Q: What does SevenNet-0 (machine-learned potential) give for Zr$_3$PtSi$_4$ (space group Pm)?
A: The atomic volume is 17.4 Å³/atom.

Q: What does MACE-MPA-0 (machine-learned potential) give for NbTi$_5$C$_2$N$_2$ (space group C2)?
A: The G$_{Hill}$ is 107.1 GPa, the modulus of elasticity (Hill average) is 276.6 GPa, the Poisson's ratio (Voigt–Reuss–Hill average) is 0.291, the longitudinal wave velocity of the polycrystalline aggregate is 8.186 km s⁻¹, the transverse acoustic velocity v$_T$ in polycrystalline form is 4.444 km s⁻¹ and the θ$_D$ from elastic constants is 649.0 K.

Task: estimate the DFT-PBEsol result for Sn$_3$S$_5$Se (space group P3m1) (-2.25% (0001) biaxial strain, out-of-plane dimension fixed).
Answer: effective mass of electrons 0.32 m_e

Q: What does SCAN give for Pd6Ge2Si (space group P-6)?
A: The formation energy is -0.65 eV/atom.